Simulation summary

formula  symmetry  system  method  result
Mn2IrRhCo2Al2  P-4m2  neutral cobalt-on-aluminum antisite (CoAl), calculated in a cell of 32 atoms  GGA-PBEsol  DOS near EF (about ±0.4 eV) 0.678 states/eV per atom; degree of spin polarisation around EF 43.40 %; cell spin magnetic moment 36.3 μB; max. atomic spin moment ms 3.037 μB
CaAg2IrF8  P2/m  neutral silver monovacancy (VAg), calculated in a cell of 36 atoms  r2SCAN+D3(BJ)-ATM  DOS near EF (about ±0.4 eV) 0.321 states/eV per atom; degree of spin polarisation around EF -60.70 %; cell spin magnetic moment 3.999 μB; max. atomic spin moment ms 0.575 μB
In3Al2P5  C2/m  Cd substituting for Al, 1 in 6  HSE  DOS near EF (about ±0.4 eV) 0.374 states/eV per atom
HfCrP  Pnma  -  PBEsol+SOC  DOS near EF (about ±0.4 eV) 0.850 states/eV per atom; max. atomic spin moment ms 0.913 μB; largest magnitude of the atomic orbital moment μL 0.010 μB
Sc8As3Te4S  R-3m  -  r2SCAN+SOC  DOS near EF (about ±0.4 eV) 0.472 states/eV per atom
TiNb2Mo5  I4/mmm  Ta substituting for Ti, 1 in 4  HSE  DOS near EF (about ±0.4 eV) 0.596 states/eV per atom
Co7Pd4Ni5  Pmm2  iridium-on-cobalt substitution (IrCo) (site 5 of 7), 7.14% Ir doping  GGA-PBEsol  DOS near EF (about ±0.4 eV) 1.180 states/eV per atom; degree of spin polarisation around EF -63.39 %; cell spin magnetic moment 33.09 μB; max. atomic spin moment ms 1.869 μB
Nb3Ru4In  R-3m  V substituting for Nb (8-fold site), 1 in 12  GGA-PBEsol  DOS near EF (about ±0.4 eV) 0.978 states/eV per atom; degree of spin polarisation around EF 5.92 %; cell spin magnetic moment 1.499 μB; max. atomic spin moment ms 0.973 μB